Relaxed structures from a DFT study of an O vacancy near the interface of Al2O3 on In0.5Ga0.5As(110)

They can include metastable forms and reference structures, such as a clean host or a free molecule. Learned potentials proposed many of the starting structures, and made any amorphous part.

A periodic cell (Al60As54Ga30H4In24O89, charge +1, net moment 1 μB), relaxed in r2SCAN:
261
Lattice="11.849 0 0 0 12.4576 0 0.4713 -0.3127 30.4117" pbc="T T T"
As 1.839 4.308 0.088
As 1.679 8.349 0.118
As 7.343 8.303 0.163
As 7.758 4.137 0.445
As 1.965 0.286 0.514
Ga 3.227 6.373 0.463
Ga 3.332 2.497 0.634
Ga 8.87 6.472 0.591
Ga 9.025 9.975 0.637
Ga 9.042 1.911 0.657
Ga 2.843 10.386 0.707
As 7.788 12.253 0.78
H 8.626 12.243 2.041
In 0.346 4.21 2.273
In 0.332 8.263 2.387
In 0.202 0.04 2.504
As 10.477 6.239 2.472
In 6.118 8.307 2.47
As 10.528 2.152 2.581
In 6.214 4.285 2.589
As 4.502 6.264 2.596
As 10.542 10.312 2.551
As 4.447 10.351 2.568
In 5.941 -0.003 2.679
As 4.622 2.217 2.662
As 1.745 4.178 4.539
As 1.784 0.001 4.602
As 7.696 0.003 4.646
Ga 9.079 2.09 4.641
Ga 9.144 6.259 4.6
As 1.784 8.264 4.582
As 7.728 8.311 4.557
Ga 3.107 10.355 4.647
Ga 9.092 10.38 4.604
Ga 3.111 2.12 4.65
As 7.771 4.192 4.664
Ga 3.179 6.214 4.651
In 0.171 4.138 6.643
In 6.126 8.277 6.649
In 0.181 -0.006 6.681
In 6.1 -0.007 6.732
As 4.497 2.07 6.715
As 10.427 2.058 6.72
In 6.119 4.136 6.715
As 4.517 6.204 6.716
As 10.438 6.22 6.705
In 0.178 8.291 6.652
As 4.519 10.355 6.672
As 10.436 10.373 6.676
As 1.762 8.273 8.738
As 7.703 8.265 8.749
Ga 3.134 10.342 8.723
Ga 9.057 10.35 8.738
As 1.773 -0.033 8.76
As 7.696 -0.03 8.805
Ga 9.06 2.042 8.804
Ga 3.12 2.056 8.79
As 1.746 4.119 8.753
As 7.699 4.111 8.808
Ga 3.121 6.192 8.756
Ga 9.062 6.191 8.781
In 12.014 -0.049 10.837
As 4.492 6.154 10.808
In 6.09 8.225 10.818
In 12.009 8.248 10.82
As 4.518 10.316 10.758
As 10.404 10.331 10.806
In 6.066 -0.034 10.862
As 4.469 2.029 10.884
As 10.405 2.023 10.901
In 0.168 4.09 10.859
In 6.094 4.087 10.886
As 10.415 6.165 10.87
Ga 3.164 10.285 12.801
Ga 8.95 10.322 12.808
As 1.789 -0.107 12.9
As 1.77 4.067 12.946
Ga 3.148 6.137 12.866
As 1.783 8.216 12.873
As 7.654 8.206 12.922
As 7.627 -0.036 12.968
Ga 3.129 1.996 12.985
Ga 9.006 2.016 12.976
As 7.649 4.097 13.011
Ga 9.046 6.155 12.951
As 10.31 10.244 14.812
As 4.549 10.298 14.824
In 11.999 8.273 14.925
In 11.907 12.298 14.858
As 10.471 1.979 15.02
As 4.422 6.124 14.978
As 10.454 6.134 15.012
In 6.048 8.167 15.006
In 6.096 -0.062 15.139
As 4.444 2.006 15.144
In 6.059 4.044 15.125
In 12.063 4.064 15.057
Ga 2.656 6.441 16.685
Ga 3.049 10.314 16.731
As 1.641 -0.089 16.915
Ga 8.959 10.066 16.857
Ga 2.804 2.047 17.037
As 7.954 3.749 17.035
Ga 9.064 5.949 17.05
As 7.93 -0.14 17.071
As 1.419 8.482 17.136
As 7.571 7.968 17.168
As 1.526 4.27 17.322
Ga 9.723 1.793 17.407
H 4.069 10.465 17.928
H 7.169 3.933 18.316
O 3.597 6.612 18.337
O 10.308 9.98 18.269
O 10.919 2.855 18.499
O 3.387 1.447 18.91
O 9.979 5.535 18.884
O 10.42 0.528 18.984
O 4.971 4.045 19.173
Al 11.385 4.483 19.187
Al 10.942 11.36 19.177
Al 2.089 0.136 19.293
Al 3.782 5.266 19.431
O 5.163 8.993 19.541
Al 3.846 7.827 19.587
Al 7.018 8.415 19.623
Al 9.713 9.084 19.706
O 8.011 9.866 19.68
O 0.754 11.195 19.696
O 8.733 7.641 19.86
Al 11.161 1.839 20.009
Al 4.002 2.667 20.024
O 6.239 11.606 19.98
O 3.179 11.237 20.199
O 1.084 1.361 20.273
O 2.755 4.074 20.264
Al 8.976 6.011 20.276
O 2.263 8.342 20.324
Al 4.857 10.597 20.271
O 5.92 2.276 20.444
Al 6.223 3.992 20.444
O 0.67 5.669 20.41
O 7.33 5.359 20.549
O 4.496 6.488 20.549
Al 1.84 10.094 20.502
O 11.232 8.51 20.639
O 10.043 10.745 20.73
Al 6.275 0.651 20.802
O 10.903 3.595 20.788
Al 8.1 11.168 20.798
Al 0.75 7.382 20.904
O 8.014 0.497 21.114
O 6.693 7.908 21.396
Al 1.641 4.602 21.539
Al 5.903 6.303 21.641
O 10.606 1.171 21.684
O 3.522 2.116 21.7
Al 1.826 1.771 21.819
O 9.795 5.905 21.893
O 5.424 4.488 21.959
Al 11.128 9.92 21.963
O 5.035 10.141 22.029
O 5.194 0.386 22.104
O 1.108 9.908 22.091
Al 8.952 1.394 22.26
Al 10.163 4.171 22.296
O 7.769 10.455 22.419
O 8.684 3.126 22.649
O 1.129 3.188 22.557
Al 6.468 9.215 22.557
O 2.591 5.461 22.733
O 0.528 7.049 22.704
O 1.334 0.484 22.921
Al 4.785 1.956 23.042
Al 10.597 7.117 23.027
Al 11.414 0.396 23.059
O 5.153 6.59 23.202
O 10.385 8.846 23.181
Al 4.737 11.524 23.187
O 10.958 11.218 23.264
Al 4.276 5.023 23.387
Al 1.968 9.735 23.648
O 8.871 0.42 23.733
O 3.09 11.081 23.716
O 11.096 4.304 23.764
O 2.844 8.217 23.842
O 6.406 1.939 23.914
Al 1.906 6.634 23.951
Al 7.92 11.359 24
O 4.201 3.4 24.073
Al 7.517 3.286 24.16
O 6.127 8.701 24.192
O 6.204 11.603 24.191
O 4.135 0.776 24.298
Al 2.389 0.29 24.39
O 11.101 1.51 24.389
Al 0.468 2.883 24.35
Al 4.466 7.663 24.417
O 10.079 6.643 24.624
Al 10.712 10.019 24.587
O 6.822 4.722 24.732
O 0.686 9.736 24.838
O 3.531 6.042 24.92
O 2.013 2.026 24.964
O 8.883 10.251 24.981
Al 9.447 1.262 25.245
Al 5.872 0.58 25.287
Al 11.199 5.252 25.289
O 8.729 2.887 25.409
O 0.836 6.348 25.414
Al 3.606 2.656 25.559
O 12.062 3.737 25.903
Al 6.51 8.45 25.91
O 1.864 11.971 25.876
O 7.626 0.38 25.966
O 7.475 6.964 26.145
Al 9.234 6.965 26.146
O 4.758 8.202 26.14
O 4.897 11.508 26.337
Al 6.719 5.29 26.364
O 10.846 10.471 26.374
O 4.982 1.791 26.458
Al 0.788 10.607 26.486
Al 3.639 5.6 26.644
O 2.937 3.92 26.714
O 10.07 5.515 26.742
Al 9.02 10.067 26.785
Al 3.251 11.404 26.85
O 9.958 1.341 26.93
O 7.147 9.754 26.917
O 2.391 9.839 27.049
O 5.231 5.483 27.129
Al 8.825 3.041 27.21
Al 0.986 6.872 27.228
O 9.558 8.36 27.175
Al 1.292 3.648 27.308
O 2.76 6.993 27.404
Al 3.61 8.593 27.489
O 7.52 4.234 27.572
Al 5.806 10.675 27.646
Al 7.897 0.293 27.716
O 0.668 5.196 27.981
O 9.032 11.409 28.002
O 3.283 0.291 28.05
Al 4.928 1.062 28.101
O 0.903 2.035 28.075
O 0.487 11.662 28.088
Al 10.993 1.841 28.24
O 6.261 -0.202 28.348
O 7.869 1.935 28.3
O 10.259 3.46 28.34
Al 10.777 5.157 28.333
O 4.621 9.685 28.424
Al 10.856 8.143 28.483
Al 1.615 0.464 28.703
Al 10.681 11.445 28.781
Al 6.789 3.221 28.961
O 5.246 2.342 29.275
O 10.4 6.538 29.346
O 10.643 9.73 29.39
O 10.665 0.694 29.53
H 4.823 6.09 29.78

A periodic cell (Al60As54Ga30H4In24O89, charge +2), relaxed in r2SCAN:
261
Lattice="11.849 0 0 0 12.4576 0 0.4713 -0.3127 30.4117" pbc="T T T"
Ga 3.159 10.279 0.093
As 2.111 4.467 0.282
As 1.826 8.134 0.326
As 7.524 8.307 0.257
As 2.077 0.202 0.351
Ga 3.485 2.408 0.434
As 7.742 4.082 0.417
Ga 9.125 1.907 0.608
Ga 8.91 6.316 0.668
Ga 3.631 6.376 0.732
Ga 9.072 10.141 0.848
As 7.789 12.303 0.805
H 8.565 12.39 2.107
As 4.419 10.331 2.321
In 0.384 0.062 2.437
In 0.404 4.235 2.354
As 10.632 2.135 2.51
As 10.501 6.2 2.518
In 0.301 8.235 2.506
As 4.613 2.217 2.587
In 6.322 4.185 2.639
In 6.169 8.419 2.641
As 10.665 10.383 2.632
In 5.916 -0.025 2.695
As 4.751 6.263 2.825
Ga 3.163 10.357 4.545
As 1.867 0.014 4.575
As 7.72 0.018 4.64
Ga 9.176 2.073 4.628
As 1.816 4.188 4.571
As 1.84 8.269 4.603
As 7.856 8.357 4.602
Ga 3.179 2.13 4.653
As 7.851 4.154 4.7
Ga 9.18 6.237 4.659
Ga 9.18 10.447 4.679
Ga 3.229 6.225 4.753
As 4.564 10.375 6.586
In 0.268 0.013 6.692
As 4.548 2.087 6.705
As 10.493 2.054 6.699
In 0.214 4.151 6.681
As 10.491 6.24 6.722
In 0.226 8.316 6.699
In 6.181 8.312 6.683
As 10.506 10.412 6.72
In 6.146 0.009 6.763
In 6.17 4.143 6.755
As 4.587 6.227 6.766
Ga 3.186 10.371 8.699
As 1.836 -0.005 8.759
As 7.732 0 8.819
Ga 3.166 2.088 8.806
Ga 9.107 2.064 8.802
As 7.752 4.138 8.818
As 1.795 4.151 8.761
Ga 3.166 6.223 8.798
Ga 9.104 6.223 8.813
As 1.814 8.306 8.754
As 7.755 8.303 8.759
Ga 9.101 10.391 8.781
As 4.556 10.361 10.73
In 0.204 -0.01 10.846
As 4.534 6.2 10.82
In 6.124 8.272 10.837
As 10.44 10.375 10.823
In 6.101 0.008 10.901
As 4.506 2.071 10.881
As 10.443 2.059 10.87
In 0.199 4.124 10.874
In 6.128 4.126 10.904
As 10.458 6.209 10.874
In 0.197 8.299 10.852
Ga 3.203 10.352 12.806
Ga 8.97 10.384 12.831
As 1.811 -0.057 12.902
As 1.809 4.12 12.934
Ga 3.159 6.196 12.868
As 1.813 8.286 12.891
As 7.68 8.259 12.923
As 7.649 0.018 12.986
Ga 3.157 2.037 13.002
Ga 9.039 2.057 12.961
As 7.677 4.139 13.002
Ga 9.061 6.203 12.958
As 10.295 10.313 14.841
As 4.625 10.413 14.796
In 11.889 -0.096 14.851
In 11.983 8.357 14.932
As 10.48 2.054 14.969
In 12.064 4.108 15.022
As 4.423 6.18 14.96
As 10.476 6.197 14.996
In 6.037 8.234 15
As 4.481 2.024 15.13
In 6.044 4.102 15.107
In 6.249 0.02 15.269
Ga 2.633 6.453 16.656
Ga 3.106 10.36 16.694
As 1.654 -0.08 16.879
Ga 8.885 10.281 16.879
Ga 2.808 2.05 17.001
As 7.93 3.849 16.968
Ga 9.024 6.04 17.001
As 7.564 8.076 17.136
As 1.464 8.534 17.108
Ga 9.593 1.77 17.309
As 1.512 4.269 17.292
As 7.784 -0.011 17.407
H 4.111 10.52 17.905
H 7.129 4.021 18.241
O 3.577 6.595 18.306
O 10.259 9.998 18.255
O 10.821 2.839 18.43
O 9.949 5.551 18.841
O 3.359 1.43 18.9
O 10.404 0.505 18.994
Al 11.324 4.455 19.107
O 4.957 4.012 19.159
Al 10.894 11.351 19.189
Al 2.043 0.133 19.268
Al 3.767 5.242 19.385
Al 3.801 7.8 19.565
Al 6.973 8.403 19.598
O 5.111 8.969 19.551
Al 9.653 9.083 19.669
O 7.96 9.846 19.684
O 0.718 11.194 19.672
O 8.685 7.628 19.833
Al 11.106 1.832 19.945
Al 3.958 2.655 20.005
O 6.177 11.543 20.092
O 1.036 1.371 20.24
O 2.731 4.065 20.229
Al 8.945 5.999 20.235
O 3.134 11.218 20.2
O 0.635 5.652 20.342
O 2.219 8.33 20.294
Al 4.786 10.548 20.299
Al 6.192 3.975 20.441
O 5.847 2.264 20.514
O 7.302 5.339 20.535
O 4.475 6.461 20.515
Al 1.789 10.079 20.468
O 11.194 8.53 20.579
O 10.861 3.582 20.731
O 9.981 10.74 20.734
Al 6.204 0.629 20.826
Al 0.69 7.37 20.803
Al 8.012 11.159 20.781
O 7.941 0.482 21.133
O 6.664 7.896 21.389
Al 1.614 4.618 21.487
Al 5.876 6.294 21.614
O 10.567 1.177 21.67
O 3.452 2.113 21.682
Al 1.751 1.789 21.786
O 9.768 5.895 21.857
Al 11.085 9.914 21.925
O 5.406 4.488 21.964
O 1.068 9.936 22.073
O 4.957 10.094 22.077
O 5.123 0.38 22.158
Al 8.915 1.382 22.229
Al 10.136 4.16 22.24
O 7.677 10.438 22.43
O 1.082 3.218 22.541
O 8.645 3.121 22.601
O 0.486 7.076 22.586
Al 6.404 9.166 22.568
O 2.591 5.486 22.66
O 1.284 0.499 22.903
Al 11.368 0.384 23.027
Al 4.713 1.991 22.99
Al 10.574 7.108 22.986
O 10.338 8.839 23.144
O 5.122 6.618 23.173
Al 4.7 11.485 23.204
Al 4.24 5.048 23.35
O 10.902 11.211 23.262
Al 1.925 9.742 23.62
O 8.803 0.412 23.718
O 10.99 4.264 23.755
Al 1.84 6.642 23.838
O 2.81 8.231 23.821
O 3.045 11.114 23.751
O 6.371 2.005 23.862
O 4.151 3.426 24.047
Al 7.856 11.343 23.975
Al 7.526 3.334 24.087
O 6.044 8.711 24.243
O 6.143 11.661 24.249
Al 12.223 2.909 24.319
Al 2.308 0.304 24.379
O 4.048 0.891 24.362
O 11.052 1.492 24.366
Al 4.408 7.654 24.416
Al 10.656 9.985 24.545
O 10.008 6.675 24.591
O 6.838 4.754 24.695
O 0.636 9.718 24.817
O 3.546 6.054 24.911
O 1.904 2.029 24.993
O 8.795 10.222 24.982
O 0.828 6.202 25.149
Al 5.969 0.761 25.163
Al 9.419 1.261 25.205
Al 11.211 5.3 25.232
O 8.681 2.876 25.377
Al 3.576 2.571 25.474
O 11.937 3.717 25.922
Al 6.438 8.418 25.942
O 1.754 11.92 25.851
O 7.609 0.415 25.953
Al 9.204 6.956 26.123
O 7.434 6.948 26.177
O 4.683 8.145 26.23
Al 6.697 5.258 26.336
O 5.031 1.758 26.435
O 10.769 10.367 26.366
O 4.759 11.121 26.384
Al 0.699 10.541 26.46
Al 3.622 5.528 26.584
O 2.922 3.846 26.685
O 10.125 5.582 26.732
Al 8.957 10.049 26.764
Al 3.136 11.32 26.766
O 9.932 1.345 26.9
O 7.081 9.675 27.015
O 5.205 5.332 27.117
O 2.293 9.755 27.132
Al 8.803 2.993 27.171
Al 1.264 3.567 27.185
O 9.454 8.324 27.263
Al 3.509 8.481 27.547
O 7.526 4.214 27.551
Al 7.809 0.254 27.692
O 2.877 6.764 27.734
Al 5.7 10.553 27.722
O 3.235 0.264 27.915
Al 4.885 0.999 28.027
O 8.971 11.397 27.98
O 0.887 2.018 28.07
O 12.258 11.624 28.063
Al 10.971 1.849 28.195
O 0.726 4.998 28.211
O 6.172 -0.278 28.315
O 7.815 1.895 28.282
O 10.217 3.456 28.314
Al 10.802 5.136 28.27
Al 1.579 0.425 28.611
O 4.52 9.554 28.692
Al 10.611 11.44 28.765
Al 6.761 3.209 28.895
Al 9.828 8.156 28.994
Al 1.935 6.016 29.066
O 5.21 2.28 29.236
O 10.424 6.49 29.34
O 10.639 0.7 29.493
O 10.502 9.764 29.473
H 5.101 6.152 29.938

A periodic cell (Al60As54Ga30H4In24O89, charge +1, net moment 1 μB), relaxed in r2SCAN:
261
Lattice="11.849 0 0 0 12.4576 0 0.4713 -0.3127 30.4117" pbc="T T T"
As 1.868 4.14 0.141
As 1.848 8.034 0.203
As 7.327 8.27 0.183
Ga 3.098 10.215 0.181
As 2.033 0.107 0.409
As 7.739 4.089 0.462
Ga 3.392 6.061 0.526
Ga 9.057 1.898 0.649
Ga 3.373 2.335 0.627
Ga 8.819 6.413 0.61
Ga 8.973 9.985 0.66
As 7.783 12.243 0.78
H 8.612 12.246 2.049
In 0.347 4.105 2.301
In 0.302 8.15 2.376
As 4.395 10.228 2.376
In 0.271 12.379 2.428
As 10.461 6.131 2.459
In 6.118 8.244 2.488
As 10.557 10.233 2.525
As 10.561 2.031 2.566
In 6.244 4.149 2.628
As 4.642 2.089 2.668
As 4.572 6.145 2.669
In 5.923 12.302 2.665
As 1.787 8.173 4.543
Ga 3.103 10.269 4.525
Ga 3.122 2.03 4.642
Ga 9.104 1.97 4.629
As 1.752 4.088 4.552
Ga 9.15 6.165 4.598
As 7.743 8.223 4.556
Ga 9.117 10.285 4.601
As 7.697 12.346 4.628
As 1.792 12.374 4.564
As 7.808 4.077 4.682
Ga 3.179 6.119 4.668
In 0.169 4.053 6.648
In 0.19 8.212 6.63
In 6.13 8.208 6.641
As 4.509 10.276 6.586
As 4.505 1.988 6.706
As 10.438 1.963 6.713
In 6.127 4.053 6.713
As 4.529 6.128 6.72
As 10.446 6.144 6.697
As 10.45 10.292 6.671
In 0.2 12.364 6.66
In 6.102 12.361 6.716
As 1.748 4.054 8.75
As 1.771 8.207 8.713
As 7.703 8.206 8.741
Ga 3.142 10.277 8.673
Ga 9.062 10.287 8.731
As 1.782 12.358 8.741
Ga 3.124 1.992 8.78
Ga 9.062 1.972 8.797
As 7.706 4.046 8.803
Ga 3.128 6.125 8.755
Ga 9.064 6.131 8.772
As 7.694 12.359 8.791
As 4.514 10.268 10.726
In 0.171 -0.099 10.823
As 4.497 6.106 10.805
In 6.09 8.181 10.813
In 12.012 8.2 10.797
As 10.407 10.283 10.795
In 6.064 -0.084 10.851
As 4.468 1.98 10.873
As 10.405 1.97 10.895
In 6.094 4.035 10.879
In 12.014 4.041 10.855
As 10.414 6.119 10.86
Ga 3.161 10.253 12.781
Ga 8.95 10.296 12.797
As 1.767 4.039 12.939
Ga 3.151 6.105 12.862
Ga 9.036 6.122 12.94
As 1.783 8.182 12.85
As 7.652 8.181 12.917
As 1.788 12.321 12.891
As 7.617 -0.071 12.96
Ga 3.127 1.968 12.976
Ga 9.003 1.981 12.974
As 7.646 4.061 13.002
As 10.313 10.234 14.797
As 4.525 10.274 14.821
In 11.972 8.241 14.883
In 11.913 12.286 14.862
As 10.47 1.963 15.019
As 4.427 6.114 14.973
As 10.431 6.11 15
In 6.05 8.16 15.008
In 6.079 -0.087 15.131
As 4.446 1.994 15.13
In 6.061 4.03 15.121
In 12.06 4.054 15.053
Ga 2.652 6.443 16.673
Ga 2.994 10.276 16.718
Ga 8.958 10.098 16.841
As 1.654 -0.078 16.913
Ga 2.81 2.067 17.024
As 7.955 3.767 17.038
As 7.918 -0.12 17.053
Ga 9.057 5.974 17.061
As 1.36 8.45 17.103
As 7.571 7.998 17.177
As 1.532 4.279 17.307
Ga 9.725 1.835 17.411
H 3.991 10.353 17.934
H 7.168 3.92 18.321
O 3.597 6.666 18.322
O 10.298 10.05 18.261
O 10.921 2.91 18.493
O 3.385 1.497 18.908
O 9.976 5.587 18.879
O 10.4 0.591 18.986
O 4.992 4.098 19.173
Al 11.383 4.535 19.189
Al 10.931 11.424 19.179
Al 2.082 0.196 19.299
Al 3.809 5.327 19.421
Al 3.854 7.89 19.566
Al 7.022 8.473 19.635
O 5.173 9.057 19.559
Al 9.709 9.149 19.697
O 8.007 9.927 19.684
O 0.747 11.263 19.695
O 8.74 7.699 19.865
Al 11.147 1.902 20.014
Al 4 2.726 20.016
O 6.228 11.66 20.002
O 2.768 4.138 20.238
O 3.178 11.293 20.198
O 1.072 1.43 20.269
Al 8.988 6.068 20.285
O 2.261 8.409 20.281
Al 4.851 10.649 20.306
O 0.669 5.708 20.354
O 5.908 2.332 20.468
Al 6.232 4.047 20.458
O 4.527 6.555 20.524
Al 1.834 10.154 20.495
O 7.341 5.416 20.551
O 11.243 8.599 20.59
O 10.033 10.811 20.733
Al 6.262 0.705 20.823
O 10.877 3.643 20.785
Al 0.737 7.439 20.821
Al 8.093 11.222 20.814
O 8.001 0.552 21.127
O 6.708 7.974 21.407
Al 1.664 4.682 21.52
Al 5.916 6.368 21.639
O 10.595 1.227 21.694
O 3.502 2.181 21.693
Al 1.797 1.861 21.819
O 9.818 5.952 21.894
O 5.443 4.553 21.972
Al 11.131 9.977 21.954
O 5.175 0.445 22.125
O 1.107 9.986 22.087
O 5.026 10.199 22.062
Al 8.942 1.449 22.269
Al 10.162 4.217 22.309
O 7.748 10.52 22.441
O 8.663 3.182 22.648
O 1.121 3.289 22.556
O 0.544 7.123 22.595
Al 6.46 9.264 22.579
O 2.654 5.547 22.669
O 1.318 0.56 22.91
Al 4.751 2.03 23.032
Al 10.64 7.16 23.036
Al 11.403 0.449 23.068
O 5.175 6.675 23.196
O 10.396 8.892 23.166
Al 4.72 11.586 23.216
O 10.94 11.27 23.273
Al 4.298 5.104 23.397
Al 1.957 9.792 23.646
O 8.852 0.476 23.746
O 3.068 11.154 23.731
O 11.036 4.299 23.811
O 2.856 8.29 23.812
O 6.392 2.024 23.901
Al 1.907 6.691 23.872
Al 7.899 11.413 24.026
O 4.185 3.47 24.076
Al 7.515 3.37 24.151
O 6.117 8.772 24.225
O 6.181 11.687 24.23
O 4.117 0.849 24.312
Al 2.36 0.364 24.378
O 11.097 1.557 24.405
Al 0.435 2.966 24.396
Al 4.458 7.731 24.421
O 10.049 6.704 24.611
Al 10.695 10.051 24.582
O 6.792 4.781 24.747
O 0.676 9.787 24.841
O 3.567 6.127 24.91
O 1.992 2.096 24.966
O 8.843 10.277 25
Al 5.923 0.74 25.225
Al 9.45 1.329 25.243
O 0.856 6.265 25.16
Al 11.249 5.338 25.292
O 8.696 2.937 25.416
Al 3.581 2.727 25.559
O 1.794 12.027 25.849
Al 6.502 8.499 25.935
O 7.604 0.443 25.966
O 12.025 3.782 25.989
Al 9.229 7.001 26.138
O 7.461 7.011 26.168
O 4.739 8.296 26.18
O 4.985 1.83 26.447
Al 6.675 5.344 26.383
O 10.816 10.488 26.374
O 4.822 11.366 26.4
Al 0.747 10.646 26.486
Al 3.572 5.685 26.627
O 2.915 3.983 26.729
O 10.097 5.586 26.743
Al 9.003 10.092 26.803
Al 3.177 11.487 26.803
O 9.932 1.384 26.932
O 7.115 9.768 27.001
O 5.174 5.557 27.115
O 2.365 9.917 27.118
Al 8.78 3.076 27.215
O 9.561 8.385 27.194
Al 1.282 3.723 27.362
O 2.773 7.05 27.532
Al 3.583 8.656 27.493
O 7.469 4.269 27.589
Al 7.85 0.317 27.711
Al 5.747 10.663 27.726
O 3.24 0.377 27.988
O 9.003 11.454 27.998
Al 4.904 1.09 28.08
O 0.879 2.09 28.103
O 0.437 11.72 28.078
Al 10.969 1.897 28.228
O 0.684 5.213 28.213
O 7.822 1.959 28.293
O 10.208 3.501 28.341
Al 10.748 5.187 28.323
O 6.214 -0.189 28.352
Al 1.204 6.988 28.399
Al 10.762 8.18 28.571
Al 1.586 0.513 28.694
O 4.568 9.66 28.654
Al 10.64 11.498 28.793
Al 6.752 3.241 28.976
O 5.221 2.335 29.287
O 10.31 6.522 29.374
O 10.574 9.793 29.425
O 10.637 0.749 29.528
H 4.987 5.73 29.842
